First-principles data

With r2SCAN, we obtain for MnSn2S4 (Imma) a ρλ product along the least favorable axis of 46.8 ×10⁻¹⁶ Ω m² and a degree of spin polarization of the current of 36 %.